DFT results

- 3C-SiC [F-43m], interstitial Mn, charge +2, 5 unpaired electrons: HSE06 (partly with r²SCAN force constants) + T-matrix (remark: not checked against measurements; the defect's scattering is probably a little low; a charged defect's resonance can depend on the cell's size; leaves out scattering by the defect's spin or reorientation) lowest phonon resonance frequency (sharp or broad resonance) in the scattering phase shifts 6.8 THz